DFT results

InLi2 (space group Cmcm, no. 63) was studied in r2SCAN, where its Debye temperature from elastic wave velocities equals 293.4 K.

Al6AsP4Sb (space group Cm, no. 8) was studied in GFN1-xTB (tight binding), where its Debye temperature from elastic wave velocities equals 387.5 K.

Within PBEsol, fcc magnesium is found to have a Debye temperature from elastic wave velocities of 345.8 K. In experiments on Mg (P63/mmc), the Debye temperature is 396 K (calorimetric, low-temperature specific heat).

As2Ga3Sb (space group Imm2, no. 44) was studied in PET-OMat-S (machine-learned potential), where its Debye temperature from elastic wave velocities equals 290.7 K.